With r2SCAN, we obtain for Heusler Ni2CuSn a density of states within about 0.2 eV of the Fermi level of 0.513 states/eV per atom and a mean Fermi velocity of 6.546 10⁵ m/s.

With r2SCAN, we obtain for trigonal Ti2HfCN2 (P3m1) a density of states within about 0.2 eV of the Fermi level of 0.351 states/eV per atom.

Calculations on tetragonal NiCu2Zn intermetallic (P4/mmm) (-1.5% uniaxial strain parallel to [001]) with PBE yield a density of states within about 0.2 eV of the Fermi level of 0.291 states/eV per atom, a mean Fermi velocity of 6.302 10⁵ m/s, an energy relative to the unstrained cell of 0.972 meV/atom and a uniaxial stress, positive in tension of -1.620 GPa.

Calculations on tetragonal IrPt3 intermetallic (P4/mmm) (shear strain of +2.4% between the [100] and [001] directions) with rev-vdW-DF2 yield a density of states within about 0.2 eV of the Fermi level of 1.645 states/eV per atom, an energy relative to the unstrained cell of 3.236 meV/atom and a shear stress of 2.868 GPa.

Calculations on trigonal Ni2Al3 intermetallic (P-3m1) (in the unit cell of Pt2Al3) with PBE yield a density of states within about 0.2 eV of the Fermi level of 0.302 states/eV per atom.

Calculations on Pt4GeSi3 (Pm) with PBEsol yield a density of states within about 0.2 eV of the Fermi level of 0.231 states/eV per atom, a shear modulus (Hill average) of 69.49 GPa and a Young's modulus (Hill average) of 185.4 GPa.

With LAK, we obtain for RuCoIrSi6 (Imm2) a density of states within about 0.2 eV of the Fermi level of 0.304 states/eV per atom.

Calculations on orthorhombic SnAl3 intermetallic (Cmmm) with WC yield a density of states within about 0.2 eV of the Fermi level of 0.455 states/eV per atom, a shear modulus (Hill average) of 9.11 GPa, a Young's modulus (Hill average) of 25.97 GPa, a Poisson's ratio (Hill average) of 0.425, a longitudinal speed of sound in a polycrystal of 4.049 km/s and a transverse speed of sound in a polycrystal of 1.460 km/s.

With PBEsol, we obtain for tetragonal hafnium titanium carbide (Hf2TiC3) (I4/mmm) a density of states within about 0.2 eV of the Fermi level of 0.138 states/eV per atom.

With LDA, we obtain for monoclinic PtPdGeSi (Pm) (uniaxial [100] strain of -3%, laterally clamped) a density of states within about 0.2 eV of the Fermi level of 0.243 states/eV per atom.

With LAK, we obtain for hexagonal molybdenum carbide (MoC) (P63/mmc) (in the unit cell of MoN) a density of states within about 0.2 eV of the Fermi level of 0.335 states/eV per atom and a mean Fermi velocity of 4.096 10⁵ m/s.

With PBEsol, we obtain for tetragonal GdLaAg4Sn4 intermetallic (P4mm) (remark: doubtful) a density of states within about 0.2 eV of the Fermi level of 0.562 states/eV per atom and a spin polarisation near the Fermi level of -32.00 %.

With PBEsol, we obtain for monoclinic gold silver antimonide (Au3AgSb) (P2/m) a density of states within about 0.2 eV of the Fermi level of 0.346 states/eV per atom.

Calculations on an isolated sheet of iron sulfide (FeS) (uniaxially strained in-plane by +0.75%, normal to a shortest lattice vector) with optB88-vdW yield a density of states within about 0.2 eV of the Fermi level of 0.535 states/eV per atom, an energy relative to the unstrained cell of 0.098 meV/atom and a uniaxial stress, positive in tension of 0.356 N/m.

With PBEsol, we obtain for monoclinic Pd2Ni2SiGe3 (Pm) (+3.6% biaxial strain parallel to (001), zero out-of-plane strain) a density of states within about 0.2 eV of the Fermi level of 0.312 states/eV per atom, an energy relative to the unstrained cell of 35.10 meV/atom and a mean in-plane stress, positive in tension of 9.888 GPa.

With PBEsol, we obtain for tetragonal La6ZnSiC2 (P4/mmm) a density of states within about 0.2 eV of the Fermi level of 0.992 states/eV per atom.

With PBEsol, we obtain for Pb2CrSe2Te (P3m1) a density of states within about 0.2 eV of the Fermi level of 0.322 states/eV per atom, a spin polarisation near the Fermi level of 4.18 % and a largest spin moment on one atom of 3.100 μB.

Calculations on cubic KLaTiNbO6 (F-43m) (+1.6% uniaxial strain parallel to [111]) with PBEsol yield a density of states within about 0.2 eV of the Fermi level of 0.213 states/eV per atom, an energy relative to the unstrained cell of 1.293 meV/atom and a uniaxial stress, positive in tension of 2.359 GPa.

Calculations on orthorhombic cobalt platinum boride (CoPtB2) (Amm2) with PBE yield a density of states within about 0.2 eV of the Fermi level of 0.445 states/eV per atom and a mean Fermi velocity of 3.819 10⁵ m/s.

Calculations on cubic Mo3Ga intermetallic (Pm-3n) (in the unit cell of V3Ga) with r2SCAN yield a density of states within about 0.2 eV of the Fermi level of 0.371 states/eV per atom.

With AM05, we obtain for Cu3Au-type HfRh3 (-3.6% biaxial strain parallel to (001), zero out-of-plane strain) a density of states within about 0.2 eV of the Fermi level of 0.796 states/eV per atom, a mean Fermi velocity of 4.751 10⁵ m/s, an energy relative to the unstrained cell of 74.27 meV/atom and a mean in-plane stress, positive in tension of -24.65 GPa.

With PBE, we obtain for monoclinic hafnium titanium vanadium silicide (Hf2Ti2VSi3) (Pm) (+0.75% equibiaxial strain in (010)) a density of states within about 0.2 eV of the Fermi level of 0.677 states/eV per atom, a spin polarisation near the Fermi level of 2.15 %, a largest spin moment on one atom of 0.468 μB, an energy relative to the unstrained cell of 1.119 meV/atom and a mean in-plane stress, positive in tension of 1.404 GPa.

With LDA, we obtain for hexagonal palladium germanide (Pd2Ge) (P63/mmc) a density of states within about 0.2 eV of the Fermi level of 0.518 states/eV per atom.

Calculations on epsilon-Ag3Sn (Pmmn) with PBE+D3(BJ) (remark: doubtful: the k-mesh, or the interpolation on it, may be too coarse) yield a density of states within about 0.2 eV of the Fermi level of 0.255 states/eV per atom.